Calculated properties

At the r²SCAN with half a core hole level, an O atom (neighbours Ga at 1.82 Å (which has 4 O), Ga at 1.86 Å (4 O), Zn at 1.98 Å (5 O); 3.28 Å from the defect) at an O vacancy (charge 0; the missing O was bonded to 2 In and 2 Zn; nearest metals In at 1.4 Å, Zn at 2.0 Å, Zn at 2.0 Å, Zn at 3.3 Å and Ga at 3.3 Å) in a-InGaZnO4 model prepared by cooling at 270 K/ps (smeared by 1 eV, energy axis anchored to the peak position measured for ZnO) (remark: not checked against measurements; a learned potential made the glass; the structure isn't a minimum in HSE06; includes a lasting rearrangement of the glass) shows a peak cross-section of the O K-edge absorption (1st of 3 peaks) of 1.16 Mb, a peak cross-section of the O K-edge absorption (2nd of 3 peaks) of 0.46 Mb and a peak cross-section of the O K-edge absorption (3rd of 3 peaks) of 0.45 Mb.